r2SCAN+rVV10 predicts that orthorhombic Ba₄SeS₃ (space group Cmmm) has a distance between the nearest barium and sulfur atoms of 3.19 Å and a distance between the nearest barium and selenium atoms of 3.26 Å. DFT-r2SCAN predicts that monoclinic FeZr₅ (space group C2/m) has a distance between the nearest zirconium and iron atoms of 2.64 Å and a minimum Zr–Zr interatomic distance of 3.09 Å. r2SCAN+rVV10 gives BaYAgTe3 (space group C2/m) a distance between the nearest silver and tellurium atoms of 2.85 Å, a distance between the nearest yttrium and tellurium atoms of 3.06 Å and a distance between the nearest barium and tellurium atoms of 3.38 Å. r2SCAN+rVV10 gives monoclinic HfY₂Na₂Se₆ (space group C2/m) a distance between the nearest hafnium and selenium atoms of 2.69 Å, a distance between the nearest yttrium and selenium atoms of 2.84 Å and a distance between the nearest sodium and selenium atoms of 2.96 Å.